First-principles data

gas-phase reaction Ru(C2H5)Cp(CO) + B(OH)(OSiH3)2 → RuH(OB(OSiH3)2)(C2H5)Cp(CO), second reactant: a molecular model of boron's hydroxyl; surface modeled: silica by ωB97X-D3(BJ) (remark: a species has a lower, rearranged form) -> H-O distance (broken bond, in the product) 3.27 Å, H-O Mayer bond order (broken bond, in the product) 0.00, Ru-H distance (new bond in the product) 1.56 Å, Ru-H Mayer bond order (new bond in the product) 0.75, Ru-O distance (new bond in the product) 2.05 Å, Ru-O Mayer bond order (new bond in the product) 0.50
the gas-phase reaction Rh(MeCp)(chd) → Rh(chd) + MeCp, chd: 1,3-cyclohexadiene by rev-vdW-DF2//PBE0-D3(BJ) (remark: not checked against measurements; a structure keeps a stray imaginary mode) -> reaction enthalpy at 298 K 437.8 kJ/mol
amorphous SiO2 with an OH coverage of 4.1 nm⁻², etch step (*O)SiF3 + HCl(g) → *OH + SiClF3(g) (HCl breaking the last Si-O back bond; once the site has reacted with 1 HF), at a site where one Si atom starts bonded to F at 1.56, F at 1.57, F at 1.57, O at 1.59 Å, 1.45 nm² cell by transition-state theory on ωB97M-V//r2SCAN+rVV10 with a CCSD(T) cluster correction (remark: r2SCAN+rVV10 missed its lab check on barriers; one patch of a glass that a learned potential made; one site of one small amorphous model; the surface is metastable, as it has a lower form) -> log10 of the rate of crossing the barrier in s⁻¹ (from the gas at 1 Torr, per free site, 25 °C) -19.4, log10 of the rate of crossing the barrier in s⁻¹ (from the gas at 1 Torr, per free site, 250 °C) -10.2, log10 of the rate of crossing the barrier in s⁻¹ (from the gas at 1 Torr, per free site, 600 °C) -5.3, log10 of the rate constant of crossing the barrier in s⁻¹ (from the adsorbed state, 25 °C) -13.3, log10 of the rate constant of crossing the barrier in s⁻¹ (from the adsorbed state, 250 °C) -2.5
adsorbed SiH3 on CoSi(100) (mixed Co/Si termination, Cl precoverage 8.5 nm⁻²), 1.17 nm² cell by optB88-vdW//rev-vdW-DF2 (remark: the same calculation in rev-vdW-DF2 missed its lab check on clean surfaces; the surface itself rearranges) -> formation energy (against SiH4(g) and H2(g)) 0.25 eV, change in adsorption energy from the clean surface (positive if weaker) 1.27 eV
gaseous SiMe3(NC4H8), name: trimethyl(pyrrolidino)silane by CCSD(T)//ωB97X-D3(BJ) (remark: not checked against measurements) -> vertical ionization energy 8.07 eV, adiabatic ionization energy 7.38 eV
reaction Sc(acac)2* → Sc(acac)* + acac* on Al/Sc-terminated Al3Sc(111), acac: acetylacetonate by optB88-vdW//rev-vdW-DF2 (remark: the same calculation in rev-vdW-DF2 missed its lab check; an earlier saddle may be higher) -> activation barrier from the adsorbed reactant 0.76 eV
slab model of the orthorhombic Pbcn ZrO2 (110) surface (free-standing, 3 cation layers), indexed on a 5.0 × 5.6 × 5.2 Å cell, bare by HSE06 on r2SCAN+rVV10 geometries (remark: not checked against measurements) -> energy of the crystal that it was cut from relative to the bulk monoclinic (P21/c) phase 112.1 meV per cation
amorphous In-Ga oxide (In:Ga = 1:1), Ga atom (bonded to 4 O; 3.79 Å from the defect) at an O vacancy holding one H (charge +1; as H on metal; the missing O was bonded to 3 In and 1 Ga; nearest metals Ga at 1.8 Å, In at 2.3 Å, In at 2.4 Å, Ga at 3.2 Å and In at 3.3 Å) by LAK on r2SCAN geometries (remark: such values missed their lab check; a learned potential made the glass) -> quadrupole coupling C_Q of ⁷¹Ga 29.7 MHz
amorphous GaZnO_x (Ga/Zn = 5/1), Zn atom (neighbours O at 1.92, 1.94 and 1.97 Å; nearest metal Ga at 3.10 Å; 4.38 Å from the defect) at an O vacancy (charge +1; the missing O was bonded to 3 Ga and 1 Zn; nearest metals Ga at 1.6 Å, Zn at 2.2 Å, Ga at 2.5 Å, Ga at 2.5 Å and Ga at 3.2 Å) by LAK on r2SCAN geometries (remark: a learned potential made the glass; this form is never the stable one in HSE06) -> net s spin on the atom (in its PAW sphere) 0.008 electrons, net p spin on the atom (in its PAW sphere) 0.005 electrons, net d spin on the atom (in its PAW sphere) 0.001 electrons
cubic gallium(III) phosphide, germanium on the gallium site by HSE06 (remark: a lower state may be missing; a charge may not be stable; this method missed its lab check on levels) -> emission width at 300 K (hole capture at charge 0) 0.28 eV
gas-phase SiH2Cl2 activation by Ni(CO)3 through oxidative addition to yield Ni(SiH2Cl)Cl(CO)3 by transition-state theory with Eckart tunneling on CCSD(T)//ωB97X-D3(BJ) (remark: the same calculation in ωB97M-V missed its lab check on rates; a large T1 diagnostic; may be far slower at low pressure; its basis overbinds saddles with such heavy atoms, so the barrier is probably too low) -> log10 of the rate constant in cm³ molecule⁻¹ s⁻¹ (100 °C, high-pressure limit) -28.3, log10 of the rate constant in cm³ molecule⁻¹ s⁻¹ (200 °C, high-pressure limit) -25.5, log10 of the rate constant in cm³ molecule⁻¹ s⁻¹ (300 °C, high-pressure limit) -23.6, log10 of the rate constant in cm³ molecule⁻¹ s⁻¹ (400 °C, high-pressure limit) -22.2
gaseous Ru(allyl)(CO)3⁺, cation of: (allyl)tricarbonylruthenium by ωB97M-V//ωB97X-D3(BJ) -> ground-state spin multiplicity 1
the reactant complex of the gas-phase abstraction Ir(acac)(CO)2 + NH2 → Ir(CH3C(O)CHC(CH2)O)(CO)2 + NH3, doublet; acac: acetylacetonate by ωB97X-D3(BJ) -> C-H distance (bond that the reaction breaks) 1.10 Å, C-H Mayer bond order (bond that the reaction breaks) 0.94, N-H distance (bond that the reaction forms) 3.12 Å, N-H Mayer bond order (bond that the reaction forms) 0.00
O vacancy with 2 N in place of 2 O beside it near the interface of amorphous Al2O3 on amorphous InGaZnO4, 0.2 Å into the amorphous InGaZnO4 from interface 1 by HISS (remark: one site in one model; one charge is only metastable; the same calculation in HSE06 missed its lab check) -> transition level above valence band of amorphous InGaZnO4 (0/-1) 4.52 eV, transition level above valence band of amorphous InGaZnO4 (0/-2) 4.09 eV, transition level above valence band of amorphous InGaZnO4 (-1/-2) 3.67 eV
SiO2 on biaxially strained Si0.75Ge0.25(110) (in-plane lattice constant of Si), Si dangling bond (backed by three Si, a centre of the Pb family) near the interface, 0.9 Å into the Si0.75Ge0.25 from interface 1, total charge 0, reaction: Si• + H2 → Si-H + H by LC-ωPBE (remark: one path at one site in one model; the released atom ends up bonded, not free; the same calculation in HSE06 missed its lab check) -> energy of the transition state relative to the neutral dangling bond alone and H2 in the gas 1.50 eV, reaction energy from separated reactants to separated products 0.96 eV
clean amorphous InGaZnO4, surface Zn atom (bonded to 3 O; 1.9 Å below the surface's top heavy atom; one of 2 alike) by PBEsol ΔSCF on r2SCAN+rVV10 geometries (remark: its lab check passed, but had no case like this; one small patch, and a learned potential made the glass) -> core-level Zn 2p3/2 binding-energy shift (relative to the substrate's own line) 0.95 eV